At the r²SCAN+rVV10 level, YSiI (space group #164) shows an interlayer sliding barrier of 1.10 meV/Å^2 and a barrier height for layer gliding (at the higher-barrier gap where there are two) of 1.10 meV/Å^2.